DFT results

Y$_3$Fe$_7$Ga$_2$ in R$\bar{3}$m | r2SCAN meta-GGA (remark: metallic, and in good metals electrons carry most of the heat) | bulk over shear modulus: 1.49 | longitudinal sound speed: 5.23 km/s | transverse sound speed: 3.12 km/s | mean sound speed: 3.45 km/s | Debye temperature: 406 K | minimum lattice thermal conductivity: 1.0 W/(m K)
Nd2SiO4Se in Pbcm | r2SCAN meta-GGA | bulk over shear modulus: 1.88 | longitudinal sound speed: 5.54 km/s | transverse sound speed: 3.09 km/s | mean sound speed: 3.44 km/s | Debye temperature: 411 K | minimum lattice thermal conductivity: 1.1 W/(m K)
YCu6Si2 in P4/mmm | r2SCAN meta-GGA (remark: metallic, and in good metals electrons carry most of the heat) | bulk over shear modulus: 2.22 | longitudinal sound speed: 5.56 km/s | transverse sound speed: 2.95 km/s | mean sound speed: 3.30 km/s | Debye temperature: 410 K | minimum lattice thermal conductivity: 1.1 W/(m K)
CaCO3·6H2O in C2/c | r2SCAN+rVV10 | bulk over shear modulus: 2.34 | longitudinal sound speed: 5.67 km/s | transverse sound speed: 2.95 km/s | mean sound speed: 3.31 km/s | Debye temperature: 497 K | minimum lattice thermal conductivity: 1.6 W/(m K)
Zr$_6$FeBi$_2$ in P$\bar{6}$2m | r2SCAN meta-GGA (remark: metallic, and in good metals electrons carry most of the heat) | bulk over shear modulus: 2.09 | longitudinal sound speed: 4.49 km/s | transverse sound speed: 2.43 km/s | mean sound speed: 2.71 km/s | Debye temperature: 286 K | minimum lattice thermal conductivity: 0.66 W/(m K)
La$_4$PdPt$_2$ in C2/m | r2SCAN meta-GGA (remark: metallic, and in good metals electrons carry most of the heat) | bulk over shear modulus: 3.07 | longitudinal sound speed: 2.92 km/s | transverse sound speed: 1.39 km/s | mean sound speed: 1.56 km/s | Debye temperature: 150 K | minimum lattice thermal conductivity: 0.33 W/(m K)
C$_5$H$_8$NO$_8$PSr$_2$ in P$\bar{1}$ | r2SCAN+rVV10 | bulk over shear modulus: 1.61 | longitudinal sound speed: 4.56 km/s | transverse sound speed: 2.66 km/s | mean sound speed: 2.95 km/s | Debye temperature: 399 K | minimum lattice thermal conductivity: 1.1 W/(m K)
Ba$_2$YMnS$_5$ in Cmc2$_1$ | r2SCAN+rVV10 | bulk over shear modulus: 2.00 | longitudinal sound speed: 4.27 km/s | transverse sound speed: 2.34 km/s | mean sound speed: 2.61 km/s | Debye temperature: 263 K | minimum lattice thermal conductivity: 0.57 W/(m K)
Ag$_4$Cu$_6$F$_{19}$ in I23 | r2SCAN meta-GGA | bulk over shear modulus: 3.74 | longitudinal sound speed: 3.83 km/s | transverse sound speed: 1.70 km/s | mean sound speed: 1.92 km/s | Debye temperature: 242 K | minimum lattice thermal conductivity: 0.72 W/(m K)
SrIrSiO$_6$ in P312 | r2SCAN meta-GGA | bulk over shear modulus: 2.16 | longitudinal sound speed: 5.85 km/s | transverse sound speed: 3.13 km/s | mean sound speed: 3.50 km/s | Debye temperature: 446 K | minimum lattice thermal conductivity: 1.2 W/(m K)
SmBCO (Sm123) | r2SCAN meta-GGA (remark: metallic, and in good metals electrons carry most of the heat) | bulk over shear modulus: 1.95 | longitudinal sound speed: 5.55 km/s | transverse sound speed: 3.06 km/s | mean sound speed: 3.41 km/s | Debye temperature: 427 K | minimum lattice thermal conductivity: 1.1 W/(m K)
Ti$_2$TaSe$_6$ in P$\bar{3}$1m | r2SCAN+rVV10 (remark: metallic, and in good metals electrons carry most of the heat) | bulk over shear modulus: 1.42 | longitudinal sound speed: 3.51 km/s | transverse sound speed: 2.12 km/s | mean sound speed: 2.34 km/s | Debye temperature: 248 K | minimum lattice thermal conductivity: 0.55 W/(m K)